DFT results

Within r2SCAN meta-GGA, the Pd vacancy on Pd/Si-terminated Fe2P-type Pd2Si(11-21) (top atoms shifted to the lowest form found in the cut's own cell) (remark: not checked against measurements; the crystal distorts easily, so it may depend on the cell; the path runs obliquely to this direction) is found to have a magnitude of the imaginary frequency at the saddle point, along [11$\bar{2}$] of 2.5 THz.